First-principles data

r2SCAN+rVV10 predicts that a free-standing (111) film of 3 cation layers cut from polar orthorhombic (Pca21) Hf0.5Zr0.5O2 (polar axis c, Hf and Zr in alternate planes, in-plane lattice relaxed, with areas as cut, bare) (remark: not checked against measurements) has an energy of the uncleaved crystal above the bulk monoclinic phase (space group P21/c) of 38.7 meV per cation and a ΔE<sub>vac</sub> (P+ surface minus P− surface) of -1.20 eV.

LDA on r2SCAN+rVV10 geometries gives a free-standing (111) film of 5 cation layers cut from polar orthorhombic (Pca21) HfO2 (polar axis c, with 1 × (O added as a peroxide) on each face per 45 Å² cell) (remark: not checked against measurements) an energy of the uncleaved crystal above the bulk monoclinic phase (space group P21/c) of 48.6 meV per cation and a ΔE<sub>vac</sub> (P+ surface minus P− surface) of -2.29 eV.

one-shot HSE06 on r2SCAN+rVV10 orbitals and geometries gives a polar o-phase (Pca21) ZrO<sub>2</sub> (010) film with 2 layers of metal ions and vacuum on both sides (polar axis c, in-plane lattice relaxed, with areas as cut, bare) (remark: not checked against measurements) an energy of the uncleaved crystal above the bulk monoclinic phase (space group P21/c) of 62.4 meV per cation.